{"formula": "AB-type thermal ALD process for Ru on Ru(10-15) (A = Ru(DMPD)2, B = H2O)", "case": "doses: 10 Pa for 2 s then 100 Pa for 10 s, with 5 s purges, dmpd: 2,4-dimethylpentadienyl", "xc": "a mean-field microkinetic model on RPBE//rev-vdW-DF2 (worse than guessing on published processes)", "remark": "this model missed its lab check; every site acts as a step edge in the model; the precursor already loosens a ligand as it lands; the model has no sink for the precursor's carbon, so any that stays limits growth; no growth of Ru, with solid C favoured; that may be false, as this functional puts deposition too far uphill", "net GPC (Ru, 200 °C) [atoms/nm²]": 0.00}